Simulation summary

Ba₂BN₂H₃ (space group I4mm) was studied in DFT (r2SCAN), where its formation energy equals -0.75 eV per atom.
gamma-magnesium silver antimonide was studied in r2SCAN+rVV10, where its density equals 6.19 g/cm³, its energy above competing phases equals 20 meV/atom, its cohesive energy equals 2.85 eV/atom and its states at Fermi level equals 0.12 per eV per atom.
Within r2SCAN+D4, SbPO2F4 (space group P-1) is found to have a magnetic moment of 0.00 μB per atom.
Within r2SCAN+U, Zn₂Fe₃MoO₈ (space group R3̄m) is found to have a volume of 11.1 Å³ per atom.